With r2SCAN, we obtain for CaNi2H6 (P6/mmm) a nearest neighbours (Ni–H) of 1.61 Å and a nearest neighbours (Ca–H) of 2.48 Å.
With r2SCAN shifted to the HSE06 gap, we obtain for Dy2O2(CN2) (P-3m1) a refractive index at 589 nm (across c) of 1.86 and a refractive index at 589 nm (along c) of 2.22.
Calculations on TlPbHgCl5 (C2/c) with r2SCAN+rVV10 yield an electrons per atom (filled shells, Hg 5d) of 10, a band centre from the valence band top (filled shells, Hg 5d) of -5.66 eV, an electrons per atom (filled shells, Cl 3p) of 5.5 and a band centre from the valence band top (filled shells, Cl 3p) of -1.85 eV.
Calculations on Sr3MgPd8 (R3m) with r2SCAN yield an interband ε2 (3 eV) of 9.5 and an interband ε2 (5 eV) of 5.5.
Calculations on Zr2TeSe2 (C2/c) with HSE06 yield a computed band gap of 0.00 eV.
Calculations on MnTi2S4 (R3m) with r2SCAN yield a plasma frequency of 1.19 eV, a rms Fermi velocity of 2.00 ×10⁵ m/s, a resistivity times mean free path of 70.9 ×10⁻¹⁶ Ω m², a lowest plasma frequency of 0.18 eV, a highest plasma frequency of 1.45 eV and a resistivity times mean free path along best axis of 47.8 ×10⁻¹⁶ Ω m².
With r2SCAN, we obtain for SrRhBN (P4/nmm) a unscreened plasma energy of free electrons of 4.43 eV, a least unscreened plasma energy over polarisations of 0.57 eV, a lowest plasmon of 12.70 eV, a sunlight absorbed by an opaque piece of 47 %, a daylight through a 10 nm film of 45 % and a width of hyperbolic range of 1.18 eV.
Calculations on As2OS2 (P1) with r2SCAN+rVV10 yield an electron mass (at 3° from b) of 0.13 m_e, an electron mass (at 13° from the normal to the ab plane) of 1.2 m_e and an electron mass (at 13° from a) of 2.3 m_e.
Calculations on Rb2(OH)I (P21/m) with r2SCAN+rVV10 yield an electron mass (at 10° from [10−1]) of 0.36 m_e, an electron mass (at 4° from [101]) of 0.37 m_e and an electron mass (along b) of 0.40 m_e.
With r2SCAN+rVV10, we obtain for Ti2Se2S (R-3m) a permittivity at 633 nm (ε1) of 4.9 and a permittivity at 633 nm (ε2) of 11.
Calculations on Ta5Nb4Mo (P4/mmm) with r2SCAN yield a states at Fermi level with spin-orbit coupling of 1.26 per eV per atom.
Calculations on Na2MnPuS4 (P2/m) with r2SCAN yield a mean Bader charge (Na) of 0.86 e, a mean Bader charge (Mn) of 1.30 e, a mean Bader charge (Pu) of 1.96 e and a mean Bader charge (S) of -1.24 e.
With r2SCAN+rVV10, we obtain for C13H21ClO4 (P-1) a shear modulus of 4.7 GPa, a Young's modulus of 12.4 GPa, a Poisson ratio of 0.32, a density of 1.39 g/cm³, a hydrostatic bulk modulus of 11.0 GPa and a universal anisotropy index of 4.5.
Calculations on La8RuGa2 (C2/m) with r2SCAN yield a permittivity at 633 nm (ε1) of -4.1 and a permittivity at 633 nm (ε2) of 27.
Calculations on Sc4Pd15Bi (P4/mmm) with r2SCAN yield a volume of 16.0 Å³ per atom.
With r2SCAN, we obtain for Sc2Zn3In3 (P-6m2) a unscreened plasma energy of free electrons of 4.49 eV, a least unscreened plasma energy over polarisations of 4.24 eV, a lowest plasmon of 12.76 eV, a plasmonic quality −ε1/ε2 at 633 nm of 0.25, a sunlight absorbed by an opaque piece of 38 % and a daylight through a 10 nm film of 22 %.
Calculations on Au4Zn2Ga (Cmcm) with r2SCAN yield a states at the Fermi level per eV per atom of its element (Au 5d) of 0.076, a states at the Fermi level per eV per atom of its element (Zn 3d) of 0.006, a states at the Fermi level per eV per atom of its element (Ga 4s) of 0.11 and a states at the Fermi level per eV per atom of its element (Ga 4p) of 0.41.
Calculations on Y(SeO3)2 (P21/c) with r2SCAN yield an energy above hull of 86 meV/atom, a cohesive energy of 4.54 eV/atom and a density of 4.35 g/cm³.
Calculations on Sc3Hf2TiN6 (C2/m) with r2SCAN yield a states at the Fermi level of 0.27 per eV per atom.
Calculations on Y2TiVO6 (P21/c) with r2SCAN+U yield a bulk over shear modulus of 2.05, a longitudinal sound speed of 7.55 km/s, a transverse sound speed of 4.11 km/s, a mean sound speed of 4.58 km/s, a Debye temperature of 605 K and a minimum lattice thermal conductivity of 1.7 W/(m K).
With r2SCAN, we obtain for Pd3SbTe (Pmc21) a unscreened plasma energy of free electrons of 3.62 eV, a least unscreened plasma energy over polarisations of 2.58 eV, a lowest plasmon of 15.24 eV, a plasmonic quality −ε1/ε2 at 633 nm of 0.22, a sunlight absorbed by an opaque piece of 39 % and a daylight through a 10 nm film of 28 %.
Calculations on LaNi4Bi12 (Im-3) with r2SCAN+rVV10 yield a shear modulus of 21.5 GPa, a Young's modulus of 58.6 GPa, a Poisson ratio of 0.36, a density of 10.7 g/cm³, a hydrostatic bulk modulus of 71.9 GPa and a universal anisotropy index of 0.71.
With r2SCAN, we obtain for HfRhPt6 (P4/mmm) a resistivity times mean free path along worst axis of 11.1 ×10⁻¹⁶ Ω m² and a spin polarisation of current of 16 %.
Calculations on C4H8Br2CuN2O4 (C2/c) with r2SCAN+rVV10 yield an elastic constant (C46) of -3.2 GPa.
Calculations on La12ZnSi5 (Immm) with r2SCAN yield a volume of 30.1 Å³ per atom.
Calculations on Cr2RuC (R3m) with r2SCAN (remark: With all its spins parallel, the crystal lies 22 meV per spin above this order in r2SCAN, which is far less than in the model. So its spins don't follow the model, and none of these values can be relied on) yield a Curie Weiss temperature of -225 K.
With r2SCAN+rVV10, we obtain for SbH2Cl6 (C2/c) a nearest neighbours (H–Cl) of 1.30 Å and a nearest neighbours (Sb–Cl) of 2.35 Å.
With r2SCAN+rVV10, we obtain for Cs3HI2 (P-3m1) a quadrupole coupling size (I) of 58.7 MHz and a highest NQR line (I) of 17.6 MHz.
With r2SCAN, we obtain for Ta4Mo3 (C2/m) an absorption of a small sphere in water (400 to 700 nm) of 11 μm²/μm³ and an absorption of a small sphere in water (700 to 1350 nm) of 4.5 μm²/μm³.
With r2SCAN, we obtain for Sr3CaAu (Cm) a magnetic moment of 0.04 μB per atom.
Calculations on RbLi2CeBr6 (R-3) with r2SCAN+U yield a volume of 36.1 Å³ per atom.
Calculations on Cu5AsSe6 (C2/m) with r2SCAN yield a volume of 17.9 Å³ per atom.